With r2SCAN-D4//ωB97X-D3(BJ), we obtain for the reaction SnFCl(g) + e⁻ → SnCl⁺(g) + F(g) + 2e⁻ (remark: not checked against measurements) a 0 K thermochemical threshold energy of 12.36 eV.
With CCSD(T)//ωB97X-D3(BJ), we obtain for the dissociative (e,2e) reaction of gas-phase VI₄ leading to neutral VI₃ and the I⁺ ion (remark: not checked against measurements; some of this molecule's thresholds have a large triples correction; includes a large, rough spin-orbit shift) a 0 K thermochemical threshold energy of 12.27 eV.